Calculated properties

formula & symmetry & case & method & density of states within about 0.2 eV of the Fermi energy [states/eV per atom] \\
\hline
BaMgIn3 intermetallic & I-4m2 & +1.5% [100] uniaxial strain & LDA (VWN) & 0.353 \\